DFT results

PBEsol run on CdRbP [P4/nmm, No. 129] finished: softest optical mode frequency at q = 0 (negative if unstable) = 71.50 cm^-1
PET-MAD-S 1.6+D3(BJ) (machine-learned potential) run on SnHf2S5Te [P1, No. 1] finished: ΔE_f = -1.31 eV per atom
PBEsol run on Pb3TeO4I2 [Amm2, No. 38] finished: shear modulus (VRH average) = 23.89 GPa, Hill-averaged Young's modulus = 60.95 GPa, Poisson's ratio (Voigt–Reuss–Hill average) = 0.276, aggregate compressional wave velocity V_P = 3.086 km/s, speed of sound (shear waves, polycrystal) = 1.717 km/s
PBEsol run on MoSi2-type Zr2Pd [I4/mmm] finished: incompressibility = 135 GPa
PBEsol run on SrLi2O2 [P-3m1, No. 164] finished: static relative permittivity = 12.2
MS1 run on AgBS2 [C2/c, No. 15] (remark: doubtful: it includes the strain energy of another functional's geometry) finished: ΔE_f = -0.29 eV per atom
SCAN run on BiFr4AsP4 [Fmm2, No. 42] finished: computed energy gap = 0.63 eV
PBEsol run on K2TeBr4I2 [I4/m, No. 87] finished: static relative permittivity = 10.0
r²SCAN run on Zn2AgLi [Fm-3m, No. 225] finished: dimensionless electron–phonon coupling λ_el-ph = 0.517, electron mean free path at 300 K = 12.05 nm
r²SCAN run on ordered Sn2.5Ge1.5C [R3m, No. 160], 4 GPa finished: softest optical mode frequency at q = 0 (negative if unstable) = 34.53 cm^-1
r²SCAN run on AlNi4Rh2Ge5 [I4/mmm, No. 139] finished: computed energy gap = 0.00 eV
PBEsol+DMFT run on IrMnSrP2 [I-4m2, No. 119] finished: max. long-lived d moment (PM state) = 0.576 Bohr magnetons, max. instantaneous d moment = 2.004 Bohr magnetons, m*/m_band = 1.454
HISS+SOC run on TiSnTe4 [I-4] finished: computed direct band gap = 1.137 eV
r2SCAN+D3(BJ) run on ordered NbSi0.25Ge0.75Se [I-42m, No. 121] (remark: doubtful: the cell and its end members may not have kept one structure) finished: mixing enthalpy with respect to P4/nmm NbSiSe and P4/nmm NbGeSe = -2.306 meV/atom
HSE06 run on GaPdSc [P-6m2, No. 187] (remark: without LO-TO splitting) finished: highest phonon wavenumber at q = 0 (without LO–TO splitting) = 230 cm^-1
r²SCAN run on InAuAgY3 [I4/mmm, No. 139] finished: crystal density = 7.772 g/cm^3, mean nearest-neighbor separation = 3.131 Å, cell length a = 5.131 Å, lattice parameter c = 22.28 Å, mean separation ⟨d⟩ between silver and its 8 closest neighbors = 3.124 Å, mean separation ⟨d⟩ between gold and its 8 closest neighbors = 3.124 Å
HSE06 run on NbScSr2O6 [Fm-3m, No. 225] finished: ΔE_f = -3.23 eV per atom
PBEsol run on ordered Ca0.5Sr1.5Zn [P4mm, No. 99], at the lattice parameters of BaSr3Zn2 finished: intrinsic resistivity at 300 K = 25.9 μΩ·cm
r2SCAN+rVV10 run on AlIrZrMg [F-43m, No. 216] finished: hole effective mass (harmonic mean over directions) = 0.601 m0
HSE06 run on SnPb5Te6 [P-31m] finished: ΔE_f = -0.39 eV per atom
AK13 run on CdInGaSe2Te2 [C2], at 1 GPa finished: computed direct band gap = 2.094 eV
PBEsol run on Ru6ZrP4 [P-6m2, No. 187] finished: mean density of states in a window of roughly ±0.4 eV centred on E_F = 0.379 states/eV per atom, shear modulus (VRH average) = 111.3 GPa, Hill-averaged Young's modulus = 294.1 GPa, elastic stiffness constant C11 = 453.8 GPa, elastic stiffness constant C12 = 186.5 GPa, elastic stiffness constant C13 = 193.8 GPa
PET-OMat-S+D3(BJ) (machine-learned potential) run on GaPS2Se2 [C2, No. 5] finished: ΔE_f = -0.39 eV per atom
LDA run on AlLuBr4Cl2 [C2, No. 5] (remark: doubtful: it includes the strain energy of another functional's geometry) finished: mixing enthalpy with respect to C2 LuAlCl6 and C2 LuAlBr6 = 0.605 meV/atom
vdW-DF-cx run on Mg7S2Se3Te2 [R3m, No. 160], +1% equibiaxial strain in (0001) finished: computed energy gap = 1.57 eV
HSE06 run on NbRuBi [F-43m] finished: volume = 20.2 A^3/atom
r²SCAN run on KSrCO3F [P-6m2], -3% biaxial strain in the (0001) plane finished: strain along the (0001) plane normal = 1.117 %
HSE06 run on Hf2Si3C5 [I-4m2] (remark: doubtful) finished: computed direct band gap = 0.542 eV
RS-DDH run on InAgSiSe4 [I-4, No. 82] finished: computed direct band gap = 2.317 eV
optB88-vdW run on Ta6O [C2/m, No. 12], -1.2% equibiaxial strain in (001) finished: mean density of states in a window of roughly ±0.2 eV centred on E_F = 0.544 states/eV per atom
HISS run on Pb3Mo2Sb [Fmm2, No. 42], at the lattice parameters of Mo2Sn3Sb finished: computed energy gap = 0.00 eV
GAM run on ruthenium diselenide [P4_2/mnm, No. 136] finished: softest optical mode frequency at q = 0 (negative if unstable) = -35.31 cm^-1